We ran PBEsol on Ni3In [Pm-3m] (+1.5% shear strain between [001] and [110]) and found that its density of states within about 0.2 eV of the Fermi energy is 1.036 states/eV per atom, its average vF is 2.303 10⁵ m/s, its spin polarisation of the electronic states near the Fermi level is -46.11 %, its largest atomic spin magnetic moment is 0.247 μ_B, its energy relative to the unstrained structure is 0.940 meV per atom and its tangential stress is 1.609 GPa.
We ran PBEsol+D3(BJ) on C12H10Cl2HgN2O4 [No. 2] (at a pressure of 2 GPa) and found that its theoretical bandgap energy is 1.85 eV.
We ran r²SCAN on In6AlGaPtO8 [No. 216] and found that its volume is 14.7 Å^3/atom.
We ran rev-vdW-DF2 on montroydite (mercury oxide) ((010) biaxial strain, ε = -2.4%) and found that its theoretical smallest direct gap is 1.545 eV.